DFT results

- HfO₂ in the monoclinic P21/c phase with cation-site fractions of 6.25% La and 6.25% Y and a compensating O-site vacancy fraction of 3.12%, stress-free, one quasi-random Hf28La2Y2O62 cell: r2SCAN+rVV10 (remark: not checked against measurements) shortest pseudocubic lattice parameter 5.131 Å, pseudocubic lattice parameter bpc, with apc ≤ bpc ≤ cpc 5.224 Å, longest pseudocubic lattice parameter 5.291 Å
- substoichiometric polar Pca2_1 HfO₂ with uncompensated oxygen vacancies occupying 1.56% of the O sublattice, clamped to the polar phase's (001) plane at +2% biaxial strain, in its own lowest orientation, Hf32O63 cell: PBEsol (remark: not checked against measurements) shortest pseudocubic lattice parameter 4.952 Å, pseudocubic lattice parameter bpc, with apc ≤ bpc ≤ cpc 5.117 Å, longest pseudocubic lattice parameter 5.331 Å
- silicon-doped ZrO₂, monoclinic P21/c polymorph, 6.25% cation-site doping, clamped to the polar phase's (001) plane at -1% biaxial strain, in its own lowest orientation, one quasi-random Zr30Si2O64 cell: r2SCAN (remark: not checked against measurements; the monoclinic phase is strongly distorted) shortest pseudocubic lattice parameter 5.009 Å, pseudocubic lattice parameter bpc, with apc ≤ bpc ≤ cpc 5.275 Å, longest pseudocubic lattice parameter 5.420 Å
- titanium-doped ZrO₂, monoclinic P21/c polymorph, 6.25% cation-site doping, clamped to the polar phase's (111) plane at +3% biaxial strain, in its own lowest orientation, one quasi-random Zr30Ti2O64 cell: r2SCAN+rVV10 (remark: not checked against measurements) shortest pseudocubic lattice parameter 4.980 Å, pseudocubic lattice parameter bpc, with apc ≤ bpc ≤ cpc 5.153 Å, longest pseudocubic lattice parameter 5.340 Å
- antipolar orthorhombic (Pbca) ZrO2 with Ta on 12.5% of the cation sites and N on 6.25% of the anion sites, stress-free, one quasi-random Zr28Ta4O60N4 cell: r2SCAN (remark: not checked against measurements) shortest pseudocubic lattice parameter 5.024 Å, pseudocubic lattice parameter bpc, with apc ≤ bpc ≤ cpc 5.088 Å, longest pseudocubic lattice parameter 5.250 Å
- monoclinic ZrO₂, space group P21/c, doped with strontium (3.12% of cation sites) and containing 1.56% compensating oxygen vacancies, clamped to the polar phase's (111) plane at +2% biaxial strain, in its own lowest orientation, one quasi-random Zr31SrO63 cell: PBEsol (remark: not checked against measurements) shortest pseudocubic lattice parameter 4.971 Å, pseudocubic lattice parameter bpc, with apc ≤ bpc ≤ cpc 5.139 Å, longest pseudocubic lattice parameter 5.341 Å
- tetragonal (P42/nmc) Hf0.5Zr0.5O2 with Ca on 3.12% of the cation sites, compensating vacancies on 1.56% of the O sites and uncompensated vacancies on 1.56% of the O sites, stress-free, one quasi-random Zr16Hf15CaO62 cell: LDA (remark: not checked against measurements) shortest pseudocubic lattice parameter 5.022 Å, pseudocubic lattice parameter bpc, with apc ≤ bpc ≤ cpc 5.027 Å, longest pseudocubic lattice parameter 5.094 Å
- polar orthorhombic (Pca21) Hf₀.₅Zr₀.₅O₂ with Ti on 6.25% of the cation sites, clamped to the polar phase's (111) plane at +2% biaxial strain, in its own lowest orientation, one quasi-random Hf15Zr15Ti2O64 cell: PBEsol (remark: not checked against measurements) shortest pseudocubic lattice parameter 5.051 Å, pseudocubic lattice parameter bpc, with apc ≤ bpc ≤ cpc 5.070 Å, longest pseudocubic lattice parameter 5.295 Å